{"formula": "Ca3(SeO3)2Cl2", "sg": "C2/m", "xc": "r²SCAN", "high-frequency dielectric constant": 2.91, "min ω_opt(Γ) [cm-1]": 18, "highest zone-centre phonon wavenumber with the longitudinal-optical (LO) correction [cm-1]": 835, "lowest polar transverse optical phonon frequency ωTO [cm-1]": 104, "static birefringence": 0.49}
{"formula": "Ca(SCN)2", "sg": "P-421m", "xc": "r²SCAN", "high-frequency dielectric constant": 3.38, "min ω_opt(Γ) [cm-1]": 45, "highest zone-centre phonon wavenumber with the longitudinal-optical (LO) correction [cm-1]": 2115}
{"formula": "Cs1 Li2 Sb1", "sg": "No. 225", "xc": "HSE06", "high-frequency dielectric constant": 8.22, "min ω_opt(Γ) [cm-1]": 60, "highest zone-centre phonon wavenumber with the longitudinal-optical (LO) correction [cm-1]": 224}
{"formula": "CsScV2O7", "sg": "R3m", "xc": "r²SCAN", "high-frequency dielectric constant": 3.41, "minimum optical vibrational frequency [cm-1]": 21, "highest zone-centre phonon wavenumber with the longitudinal-optical (LO) correction [cm-1]": 996, "wavenumber span over which the real part of the dielectric function ε1 is negative, within 770 to 1250 cm⁻¹ [cm-1]": 101}
{"formula": "scheelite LiLuF4", "xc": "r²SCAN", "high-frequency dielectric constant": 2.28, "min ω_opt(Γ) [cm-1]": 129, "highest zone-centre phonon wavenumber with the longitudinal-optical (LO) correction [cm-1]": 585}
{"formula": "Al1 Bi1 O3", "sg": "No. 99", "xc": "r²SCAN", "high-frequency dielectric constant": 5.23, "min ω_opt(Γ) [cm-1]": -31, "highest zone-centre phonon wavenumber with the longitudinal-optical (LO) correction [cm-1]": 779}
{"formula": "double perovskite Ba2YSbO6", "xc": "r²SCAN", "high-frequency dielectric constant": 3.95}
{"formula": "olivine-type Mg2SnS4", "xc": "r²SCAN", "high-frequency dielectric constant": 5.10, "min ω_opt(Γ) [cm-1]": 51, "highest zone-centre phonon wavenumber with the longitudinal-optical (LO) correction [cm-1]": 421}
{"formula": "O8 Pr6 Se1", "sg": "No. 162", "xc": "r²SCAN", "high-frequency dielectric constant": 4.69, "min ω_opt(Γ) [cm-1]": -56, "highest zone-centre phonon wavenumber with the longitudinal-optical (LO) correction [cm-1]": 556}
{"formula": "Cs1 O6 U1 V1", "sg": "No. 57", "xc": "r²SCAN", "high-frequency dielectric constant": 3.82, "min ω_opt(Γ) [cm-1]": -18, "highest zone-centre phonon wavenumber with the longitudinal-optical (LO) correction [cm-1]": 1043, "maximum principal-axis Born charge Z* for V [e]": 7.81, "highest principal index of refraction": 2.10}
{"formula": "Au2 O16 S4 Sr1", "sg": "No. 15", "xc": "r²SCAN", "high-frequency dielectric constant": 3.03}
{"formula": "Bi1 Cs1 O3 Pt1", "sg": "No. 12", "xc": "r²SCAN", "high-frequency dielectric constant": 4.09, "min ω_opt(Γ) [cm-1]": -34, "highest zone-centre phonon wavenumber with the longitudinal-optical (LO) correction [cm-1]": 627}
{"formula": "P4 Pd1 Ru1", "sg": "No. 4", "xc": "r²SCAN", "high-frequency dielectric constant": 24.55}
{"formula": "Cl1 Cs1 F2", "sg": "No. 62", "xc": "HSE06", "high-frequency dielectric constant": 2.21, "min ω_opt(Γ) [cm-1]": -19, "highest zone-centre phonon wavenumber with the longitudinal-optical (LO) correction [cm-1]": 586}
{"formula": "Na1 P2 Sb1 Se6", "sg": "No. 4", "xc": "r²SCAN", "high-frequency dielectric constant": 6.93, "min ω_opt(Γ) [cm-1]": 26, "highest zone-centre phonon wavenumber with the longitudinal-optical (LO) correction [cm-1]": 526}
{"formula": "K1 Pd1 Rb1 Te2", "sg": "No. 44", "xc": "r²SCAN", "high-frequency dielectric constant": 6.65}
{"formula": "CaB2C2", "sg": "I4/mcm", "xc": "r²SCAN", "high-frequency dielectric constant": 12.24, "min ω_opt(Γ) [cm-1]": 210, "highest zone-centre phonon wavenumber with the longitudinal-optical (LO) correction [cm-1]": 1296}
{"formula": "brannerite-type ZnV2O6", "sg": "No. 12", "xc": "r²SCAN", "high-frequency dielectric constant": 5.63}
{"formula": "Bi2 Cl4 Hg1 Se2", "sg": "No. 12", "xc": "r²SCAN", "high-frequency dielectric constant": 6.25, "min ω_opt(Γ) [cm-1]": 20, "highest zone-centre phonon wavenumber with the longitudinal-optical (LO) correction [cm-1]": 254, "average frequency of the IR-active modes [cm-1]": 23}
{"formula": "defect chalcopyrite CdAl2S4", "sg": "I-4", "xc": "r²SCAN", "high-frequency dielectric constant": 4.64, "min ω_opt(Γ) [cm-1]": 90, "highest zone-centre phonon wavenumber with the longitudinal-optical (LO) correction [cm-1]": 502, "average frequency of the IR-active modes [cm-1]": 156}
{"formula": "β-KBiS2", "xc": "r²SCAN", "high-frequency dielectric constant": 6.93}
{"formula": "Ag1 Ca2 Li1 P2", "sg": "No. 62", "xc": "r²SCAN", "high-frequency dielectric constant": 9.06, "min ω_opt(Γ) [cm-1]": -13, "highest zone-centre phonon wavenumber with the longitudinal-optical (LO) correction [cm-1]": 496}
{"formula": "Cs2 F6 Sn1", "sg": "No. 164", "xc": "HSE06", "high-frequency dielectric constant": 2.10, "min ω_opt(Γ) [cm-1]": 47, "highest zone-centre phonon wavenumber with the longitudinal-optical (LO) correction [cm-1]": 575}
{"formula": "TlPbSCl", "sg": "Cmc21", "xc": "r²SCAN", "high-frequency dielectric constant": 7.29, "min ω_opt(Γ) [cm-1]": 19, "highest zone-centre phonon wavenumber with the longitudinal-optical (LO) correction [cm-1]": 242, "average frequency of the IR-active modes [cm-1]": 46}
{"formula": "HeAs2Se3", "sg": "Pmn21", "xc": "r²SCAN", "high-frequency dielectric constant": 6.82}
{"formula": "magnesite (MgCO3)", "xc": "HSE06", "high-frequency dielectric constant": 2.61, "min ω_opt(Γ) [cm-1]": 210, "highest zone-centre phonon wavenumber with the longitudinal-optical (LO) correction [cm-1]": 1648}
{"formula": "Tl2HgGeSe4", "sg": "I-42m", "xc": "r²SCAN", "high-frequency dielectric constant": 9.19}
{"formula": "Na2 O4 Te1", "sg": "No. 55", "xc": "GGA-PBEsol", "high-frequency dielectric constant": 3.30, "min ω_opt(Γ) [cm-1]": 78, "highest zone-centre phonon wavenumber with the longitudinal-optical (LO) correction [cm-1]": 780, "static birefringence": 1.77, "lowest polar transverse optical phonon frequency ωTO [cm-1]": 86}
{"formula": "AcBiNb2O8", "sg": "C2", "xc": "r²SCAN", "high-frequency dielectric constant": 5.14, "min ω_opt(Γ) [cm-1]": 61, "highest zone-centre phonon wavenumber with the longitudinal-optical (LO) correction [cm-1]": 786, "average frequency of the IR-active modes [cm-1]": 85}
{"formula": "TlGeBrCl2", "sg": "Cm", "xc": "r²SCAN", "high-frequency dielectric constant": 5.12}
{"formula": "B1 O3 Sb1", "sg": "No. 7", "xc": "r²SCAN", "high-frequency dielectric constant": 3.34}
{"formula": "SrCaIBr3", "sg": "P21", "xc": "r²SCAN", "high-frequency dielectric constant": 3.45}